DFT results

DFT-HSE06 run on monoclinic HfO2 in P21/c, La on Hf's site next to S on O's site, charge 0, spin 1/2, on the O site with 3 Hf at a mean 2.08 Å, about C1 symmetry, nucleus: O with 3 Hf at 2.10 to 2.15 Å, 2.55 Å from the atom with the most spin (remark: this charge is never the stable one) finished: principal component of A(¹⁷O) with the smallest absolute value = -3.92 MHz, intermediate-magnitude principal value of the ¹⁷O hyperfine tensor = -4.20 MHz, principal component of A(¹⁷O) with the largest absolute value = -24.0 MHz, A_iso^core(¹⁷O) = 5.29 MHz